[HSE06+D3(BJ)//r²SCAN+rVV10] cluster of 4 Mg atoms on the bare monoclinic HfO2(-111) surface, before reaction with the surface (remark: the same calculation in r2SCAN+rVV10 missed its lab check; the flat form isn't level): energy of the heaped or upright form less the flat-lying form = 0.21 eV
[r²SCAN with a full core hole] amorphous In-Ga oxide (In:Ga = 1:1), O atom (neighbours Ga at 1.87 Å (which has 4 O), In at 2.00 Å (4 O), In at 2.25 Å (5 O); 2.16 Å from the defect) at an O vacancy (charge +2; the missing O was bonded to 3 In and 1 Ga; nearest metals In at 2.3 Å, Ga at 2.4 Å, In at 2.6 Å, In at 2.8 Å and In at 3.8 Å), 1 eV broadening, energy scale calibrated to ZnO's measured peak (remark: such values missed their lab check; a learned potential made the glass): onset of the O K-edge absorption (where the cross-section reaches 0.25 Mb) = 530.68 eV, centroid of the O K-edge absorption (over 528 to 548 eV) = 538.29 eV, peak energy of the O K-edge absorption (1st of 5 peaks) = 531.0 eV, peak energy of the O K-edge absorption (2nd of 5 peaks) = 533.1 eV, peak energy of the O K-edge absorption (3rd of 5 peaks) = 535.0 eV, peak energy of the O K-edge absorption (4th of 5 peaks) = 539.6 eV
[r2SCAN meta-GGA] diamond-cubic Ge [Fd-3m, No. 227], boron on a lattice site complexed with an oxygen interstitial, at the measured lattice, charge -1, C1 but nearly Cs symmetry, local vibrational mode: the 5th highest of 5: harmonic wavenumber = 304 cm-1, harmonic wavenumber (¹⁸O in place of ¹⁶O at the defect's O) = 302 cm-1
[PBE0-D3(BJ) on r²SCAN+rVV10 geometries] Si-rich hydrogenated amorphous silicon nitride (a-SiN:H, 13 at.% H, Si52N56H16 supercell), reaction Si-N + HCl → Si-Cl + H-N of one molecule with one Si-N bond, at one 1.78 Å bond selected for its low-energy transition state, attacked Si coordinated to 3 N and 1 Si, leaving N to 3 Si at 103° and 113° to that bond (remark: barely checked against measurements; the glass is a bond-switching model; probably about 0.2 eV too low, to judge by coupled cluster on molecules; the attacked bond doesn't fully break): transition-state energy (relative to the free gas and the empty glass) = -0.30 eV, activation barrier (from the molecule's lowest state beside the bond) = 0.18 eV
[a mean-field microkinetic model on r²SCAN+rVV10//rev-vdW-DF2 (worse than guessing on published processes)] thermal ALD of iridium films on Ir(100) from [Ir(acac)3] with consecutive O2 and H2 exposures, doses: 10 Pa for 2 s then 100 Pa for 10 s then 100 Pa for 10 s, with 5 s purges, acac: acetylacetonate (remark: this model missed its lab check; the model has no sink for the precursor's carbon, so any that stays limits growth; saturation is unsure, as dense layers rebuild the surface): lowest temperature of the ALD window (scanned from 50 to 400 °C) = 100 °C
[r2SCAN meta-GGA] near-interface O vacancy in HfO2/SiO2/strained Si0.5Ge0.5(001) (in-plane lattice constant of Si), 0.3 Å into the Si0.5Ge0.5 from interface 1, the upper (001) face of Si0.5Ge0.5 against SiO2, total charge 0, reaction: Si-Si + H2O → Si-OH + H-Si (remark: one path at one site in one model; not checked against measurements): energy of the initial state relative to the neutral site alone and H2O in the gas = -1.63 eV, energy of the transition state relative to the neutral site alone and H2O in the gas = 1.56 eV, energy of the final state relative to the neutral site alone and H2O in the gas = -0.05 eV
[r²SCAN+rVV10] unsupported 8-cation-layer (101) slab cleaved from ferroelectric o-Hf0.5Zr0.5O2 (Pca21), [001] polar axis, Hf and Zr on alternating atomic planes, NH3 adsorbed on both surfaces at 3 per 37 Å² each (remark: not checked against measurements; it may have no barrier to the lower form; some molecules are loosely bound and turn easily; sensitive to the arrangement of H; only metastable; the k-mesh can miss a band edge): electron affinity (from the bulk band edge, polarization's positive face) = -0.12 eV, electron affinity (from the bulk band edge, polarization's negative face) = 0.97 eV
[HSE06 ΔSCF on r²SCAN+rVV10 geometries] Si(100)-(2×1):F with F–Si–Si–F dimers, C atom (in C2H8NSi; bonded to 3 H and N; one of 2 alike) of reacted SiH3(NMe2) (split into C2H8FNSi (with F from the slab, with no bond to the surface) and H (on Si)), areal coverage of 0.85 per square nanometer (remark: its lab check passed, but had no case like this; other products may be lower): core-level C 1s binding energy (from the vacuum level of the adsorbate-free surface, calibrated to one measured line) = 291.45 eV
[r²SCAN molecular dynamics] SiC [P6_3mc, No. 186], primary C recoil, 4H polytype, PKA on one of the inequivalent sites with 4 Si nearest neighbors, 192-atom supercell at 0 K, recoil along [0.45 0.55 -1 0.12], 26° from the direction to a bonded neighbor, impact parameter 0.8 Å with the C atom 3.0 Å ahead (remark: not checked against measurements; from the kinematics of one head-on collision with a free atom): minimum Xe ion energy to give the threshold recoil (for any lasting damage) = 160 eV, minimum electron energy to give the threshold recoil (for any lasting damage) = 221 keV
[r²SCAN with semicore states] amorphous InZnO_x (In/Zn = 1/2), O atom (bonded to 1 In and 3 Zn at 1.94 to 2.10 Å) (the higher in coupling of 2 such), no defects, quench #4 (remark: such values missed their lab check; a learned potential made the glass): quadrupole coupling C_Q of ¹⁷O = -1.40 MHz
[DFT (PBEsol)] HfO2 (polar orthorhombic, No. 29) doped with Sc and P on 3.12% and 3.12% of the cation sites respectively, fully relaxed at zero stress, one Hf30ScPO64 special quasirandom structure, uniform switching path that exchanges the polar and spacer layers (remark: the same calculation in r2SCAN+rVV10 missed its lab check; another path to the same state is lower; real films switch at far lower fields): intrinsic coercive field from the path's steepest slope (forward) = 16.2 MV/cm, intrinsic coercive field from the path's steepest slope (backward) = 21.1 MV/cm
[ωB97M-V//ωB97X-D3(BJ)] prereactive complex in the gas-phase abstraction reaction of Br atoms with AlH(CH3)2 forming Al(CH3)2 and HBr, multiplicity: doublet (remark: not checked against measurements): enthalpy at 298 K relative to the separated reactants = -117.4 kJ/mol